First-principles data

| Crystal | Space group | Case | Functional | Surface energy [J/m2] |
|---|---|---|---|---|
| ordered CuAl0.5Ga0.5O2(11-20) slab | P-3m1 | slab thickness = 7.4 Å | r2SCAN+D3(BJ)-ATM | 1.50 |